TiMnNiAl (F-43m) / PET-OMat-S (machine-learned potential) / heat of formation -0.44 eV per atom
NbRuPt2 (P4/mmm) / PET-MAD-S 1.6 (machine-learned potential) / heat of formation -0.58 eV per atom
Ba3Zn3SbAs2H3 (R3) / DFT (PBEsol) / heat of formation -0.73 eV per atom
SrSn2 (Pnma) / HSE06 hybrid DFT / heat of formation -0.50 eV per atom
Cd2Mg4SOTe4 (C2) / DFT (PBEsol) / heat of formation -0.86 eV per atom
Ca2MgPAs (Cmc2_1) / PET-OMAD-S (machine-learned potential) / heat of formation -1.08 eV per atom
ZnCd2S2Se (Imm2) / r2SCAN meta-GGA / heat of formation -0.83 eV per atom
ordered Ba0.2Sr0.8O (C2/m) / WC (remark: doubtful: it includes the strain energy of another functional's geometry) / heat of formation -2.74 eV per atom
CaPb2SnTe4 (P2/m) / HSE06 hybrid DFT / heat of formation -0.75 eV per atom
BaMgS2 (Cmcm) / HSE06 hybrid DFT / heat of formation -1.93 eV per atom
ordered Cd0.75Hg0.25SnSe (P3m1) / DFT (PBEsol) / heat of formation -0.22 eV per atom
La2GeMoO8 (I-4) / r2SCAN+D3(BJ) / heat of formation -2.90 eV per atom